Computed values

According to r²SCAN+U, Sr6MgMo3O14 (#1) has a formation energy of -2.80 eV/atom. According to DFT-r2SCAN, ordered Sc2Mg0.5Zn0.5Ga (#166) has a formation energy of -0.48 eV/atom. At the DFT-r2SCAN level, ScZnSi (P63/mmc) shows a formation energy of -0.57 eV/atom. At the DFT-r2SCAN level, Sc12FeIn3 (Cmmm) shows a formation energy of -0.23 eV/atom.